Computed values

PBE+D3(BJ) run on Li2BiSbO6 (R3, rhombohedral) (remark: doubtful: it includes the strain energy of another functional's geometry) finished: mixing energy relative to LiBiO3 and LiSbO3 in the R-3 structure = 3.358 meV per atom